Computed values

According to r2SCAN+rVV10, C2H8CaO6P2 in C2/c has a slope of E_g versus pressure of 182 meV/GPa, a theoretical V(dE_g/dV) of -3.23 eV, a theoretical rate of change of the minimum vertical gap with the natural logarithm of volume of -3.89 eV and an incompressibility K of 17.8 GPa.
According to r²SCAN, creedite (Ca3Al2(SO4)(OH)2F8·2H2O) has a slope of E_g versus pressure of 107 meV/GPa, a theoretical V(dE_g/dV) of -6.94 eV, a theoretical rate of change of the minimum vertical gap with the natural logarithm of volume of -7.00 eV and an incompressibility K of 65.0 GPa.